{"compound": "neutral Mo atom interacting with a neutral Au atom in vacuum", "system": "lowest electronic state found, relative to the separate atoms", "method": "scalar-relativistic Hartree-Fock", "remark": "not checked against measurements", "interatomic potential energy U(r) at r = 0.35 Å [eV]": 11070.4, "interatomic potential energy U(r) at r = 0.4 Å [eV]": 7608.6, "interatomic potential energy U(r) at r = 0.45 Å [eV]": 5300.8, "interatomic potential energy U(r) at r = 0.5 Å [eV]": 3768.8, "interatomic potential energy U(r) at r = 0.6 Å [eV]": 2057.4, "interatomic potential energy U(r) at r = 0.7 Å [eV]": 1196.5}
{"compound": "reaction Ta((CH3)3CNH)N* → Ta((CH3)3CN)N* + H* on N-terminated ε-TaN(10-11)", "method": "rev-vdW-DF2", "remark": "this method puts whole depositions too far uphill", "ΔE of reaction with adsorbates at infinite separation [eV]": -0.80}
{"compound": "reaction AlCpI2* → AlI2* + (Cp)* on Al-terminated Al3Ti(110)", "method": "RPBE//rev-vdW-DF2", "forward barrier Ea,fwd, referenced to the adsorbed reactant [eV]": 0.45, "transition-state energy relative to the gas-phase reactant [eV]": -0.55}
{"compound": "(101)-oriented alpha-cristobalite SiO2 with 4.9 Q3 Si-OH surface sites per nm²", "system": "band of the bend of OH bonded to Si (mixed with the motion of the slab's own bonds; the 3rd highest in wavenumber of 3 such; one mode per cell) at the reacting site after the step O-H* + HfCp(NMe2)3 → O-Hf(C5H5)(NMe2)2* + HNMe2, 1.6 nm² cell", "method": "r2SCAN+rVV10", "remark": "the product may have lower forms", "proportion of the band due to the named motion [%]": 60}
{"compound": "amorphous HfO2 with 6.7 OH/nm²", "system": "reaction [CHO2]* + HfCp(NMe2)3 → NMe2* + [CHO2]Hf(C5H5)(NMe2)2* (HfCp(NMe2)3 = (cyclopentadienyl)tris(dimethylamido)hafnium) at a full inhibitor layer of HCOOH (bound by HCOOH + OH* → CHO2* + H2O; 6.7 per nm²), less one molecule per cell,, 1.19 nm² cell", "method": "r2SCAN+rVV10", "remark": "not checked against measurements; from a constrained structure, not a true saddle; one patch of a glass that a learned potential made; the top may be a constrained point on the way into the layer", "transition-state energy referenced to the reactants at infinite separation [eV]": -0.49}
{"compound": "Ru(0001) with one Ru atom 4.2 Å below the surface replaced by Ag", "method": "RPBE on rescaled rev-vdW-DF2 geometries", "remark": "the same calculation in rev-vdW-DF2 missed its lab check on pure metals", "E_sub (Ag replacing Ru, solid Ag and Ru as references) [eV]": 1.74}
{"compound": "bixbyite In2O3", "space_group": "Ia-3", "system": "Mg on In's site next to a vacancy of In, charge 0, spin 1, on the In site with 6 O at a mean 2.18 Å and the In site with 6 O at a mean 2.19 Å, about C1 symmetry, nucleus: Mg with 5 O at 2.00 to 2.16 Å, part of the defect, 2.84 Å from the atom with the most spin", "method": "r2SCAN on HSE06 geometries", "²⁵Mg nuclear quadrupole coupling constant [MHz]": 8.60, "spin-up minus spin-down electron count in the atom's Voronoi cell [electrons]": 0.002}
{"compound": "substitutional N on the O site in amorphous In-Zn-O (In:Zn = 1:2)", "system": "at an O site originally bonded to Zn at 1.86 Å, Zn at 1.90 Å, Zn at 1.90 Å", "method": "DD-PBE0", "remark": "a learned potential made the glass; not checked against measurements, and a related check on crystals missed; one site in one model", "reaction energy Er for occupying the vacant O site from ½N2 (charge state going from 0 to -1, electron chemical potential at the CBM, negative if downhill) [eV]": 1.06, "reaction energy Er for occupying the vacant O site from ½N2 (charge state going from +2 to -1, electron chemical potential at the CBM, negative if downhill) [eV]": 0.04}
{"compound": "fully passivated Ge(100)-2×1 with one OH on each dimer atom along one side of the row and one H on each along the other", "system": "band of the antisymmetric C-H stretch of CH3 bonded to N (the higher in wavenumber of 2 such; 3 modes per cell) at the reacting site after the step O-H* + Hf(NMe2)4 → O-Hf(NMe2)3* + HNMe2, 1.3 nm² cell", "method": "GGA-PBEsol", "remark": "the product may have lower forms", "mean internuclear distance r of the bonds taking part in the stretch [Å]": 1.104}
{"compound": "zinc-blende Ge0.5Si0.5", "space_group": "F-43m, #216", "system": "hydrogen interstitial, ordered model, charge +1", "method": "HSE", "remark": "rough, as an atom is too loosely held to be harmonic", "spring constant for stretching between hydrogen and the closest silicon atom [eV/Å²]": 8.0, "spring constant for stretching between hydrogen and the closest germanium atom [eV/Å²]": 4.3, "radial force constant kr between H and each of the 2nd to 4th closest neighbouring Ge atoms [eV/Å²]": 0.5, "radial force constant kr between H and each of the 2nd to 4th closest neighbouring Si atoms [eV/Å²]": 0.5}
{"compound": "gas-phase dissociative ionization e⁻ + CoCp(CO) → Co(CO) + Cp⁺ + 2 e⁻", "method": "PBE0-D3(BJ)//ωB97X-D3(BJ)", "remark": "not checked against measurements", "thermochemical threshold Eth(0 K) [eV]": 12.09}
{"compound": "amorphous In-Zn oxide (In:Zn = 2:1)", "system": "O atom (bonded to 3 In at 2.01 to 2.37 Å), defect-free, quenched sample 1", "method": "r2SCAN with semicore states", "remark": "such values missed their lab check; a learned potential made the glass", "electric quadrupole coupling constant C_Q of the O-17 nucleus [MHz]": 4.99}